{"compound": "gas-phase reaction BMe3(C2H4) → BMe3 + C2H4", "method": "PBE0-D3(BJ)", "remark": "a ligand is only loosely held", "d_min(B-C) to the leaving ligand in the reactant [Å]": 3.477, "longest B-C bond length to the leaving ligand in the reactant [Å]": 3.484, "sum of Wiberg-Mayer bond orders to the leaving ligand": 0.00, "QTAIM charge of the leaving ligand in the reactant [e]": 0.01, "bond snapping energy (electronic, unrelaxed fragments) [kJ mol⁻¹]": 10}
{"compound": "a shorted capacitor of wurtzite Al0.67Sc0.33N (0001) on Ti-ended TiN(111) and under Al(111)", "system": "8 cation planes thick, ordered alloy with zigzag chains of the rarer cation, rock-salt TiN and fcc Al strained to fit the film, abrupt single-domain model, polarized away from the top interface", "method": "TASK on r2SCAN+rVV10 geometries", "remark": "the same calculation in HSE06 missed its lab check; the bottom electrode is strained by up to 5.6%; an electrode reconstructed", "n-type Schottky barrier with polarisation pointing away from the interface [eV]": 1.46, "φ_Bn at the interface where P points from the film into the electrode [eV]": 2.17, "hole barrier Φ_h at the interface with negative bound polarization charge [eV]": 2.63, "E_F − E_V at the interface that the polarisation points towards [eV]": 1.92}
{"compound": "additional magnesium atom in an amorphous Si-rich SiN:H matrix with 13 atomic percent hydrogen", "system": "charge state q = 0, arithmetic mean over cells", "method": "r2SCAN meta-GGA", "remark": "the glass is a bond-switching model", "M_tot at the migration TS [μB]": 0, "distance between Mg and the closest neighboring atom in the activated state of migration [Å]": 1.89, "glass strain energy at the top of the migration barrier [eV]": 3.96}
{"compound": "the gas-phase dissociation InCl2(NMe2) → InCl2 + NMe2", "method": "r2SCAN-D4//ωB97X-D3(BJ)", "remark": "not checked against measurements", "bond dissociation energy (BDE) at 0 K [eV]": 2.08}